Calculated properties

## monoclinic HfO2, (Si(Hf) + Sc(Hf)) complex, charge 0, spin 1/2, about C1 symmetry, nucleus: Sc with 6 O at 2.05 to 2.27 Å, part of the defect, 3.04 Å from the atom with the most spin
PBEsol on HSE06 geometries results
remark: transition-metal guests' couplings missed their lab check; a lower, rearranged state exists
⁴⁵Sc isotropic hfc constant: 1.04 MHz
⁴⁵Sc dipolar hyperfine coupling constant T (A_∥ = a_iso + 2T): 0.91 MHz